Calculated properties

Formula, Symmetry, Case, Functional, Remark, Result
GeCu2O4, C2/c, "+2.4% uniaxial strain along [100], other dimensions held", HSE06 hybrid DFT, -, total magnetic moment per atom 0.00 μB per atom
TiTeHI, R3m, on the lattice of TiSeHI, HSE06+D3, -, avg. NN distance rNN 2.385 angstrom; average distance from the Te site to its 6 nearest neighbors 2.731 angstrom
Ta3HfC2As2, "P3m1, No. 156", -, GGA-PBEsol, without LO-TO splitting, highest Γ-point phonon frequency 636 cm⁻¹
Cd3SSe2, "Cm, No. 8", -, HISS, -, atomic volume 27.3 A^3/atom
CaNiAlSi2, I-4m2, on the lattice of CaPdAlSi2, LAK, -, density of states within about 0.2 eV of the Fermi energy 0.254 states/eV per atom
Al4NAs3, Amm2, +1% biaxial strain in the (010) plane, GGA-PBEsol, -, atomic volume 19.3 A^3/atom
ScSe, "P63/mmc, No. 194", using the ScTe cell parameters, HSE06 hybrid DFT, -, density of states within about 0.2 eV of the Fermi energy 0.424 states/eV per atom; mean Fermi speed 4.954 10⁵ m/s
In6P3BiSb2, "P3m1, No. 156", -, GGA-PBEsol, -, elastic constant C44 18.73 GPa; νH 0.311; longitudinal wave velocity of the polycrystalline aggregate 3.716 km s⁻¹; transverse wave speed cT in a polycrystalline solid 1.946 km s⁻¹; ΘD (elastic) 207.8 K
L10 PtV, -, -, AM05, -, density of states within about 0.4 eV of the Fermi energy 0.855 states/eV per atom
AgTi3, "P63/mmc, No. 194", -, SevenNet-l3i5 (machine-learned potential), doubtful: it relaxed to a cell whose proportions differ from the given one's by over 8%, formation enthalpy -0.02 eV/atom
PtTa2, "I4/mmm, No. 139", -, EAM (force field), doubtful: it relaxed to a cell whose proportions differ from the given one's by over 8%, min. optical phonon freq. at Γ (imag. as negative) 56.27 cm⁻¹
Al3PdCa3Ge2, "P-62m, No. 189", -, GGA-PBEsol, -, atomic volume 20.0 A^3/atom
HfMgN2, "R-3m, No. 166", "ε = -1.5% along [0001], all other strain components zero", GGA-PBEsol, -, strain energy per atom 3.125 meV atom⁻¹; uniaxial stress (tension positive) -5.592 GPa
Ga3AgSr, "I4mm, No. 107", -, r²SCAN-L, doubtful: it includes the strain energy of another functional's geometry, formation enthalpy -0.37 eV/atom
Cu3Mo, "P4/mmm, No. 123", using the TaCu3 cell parameters, N12-SX, -, theoretical VBM–CBM gap 0.00 eV
AlGa4P3NSb, "Cm, No. 8", -, HSE06 hybrid DFT, doubtful: the cell and its end members may not have kept one structure, formation energy referenced to the Imm2 phases of Ga4AlP4Sb and Ga4AlN4Sb 53.99 meV atom⁻¹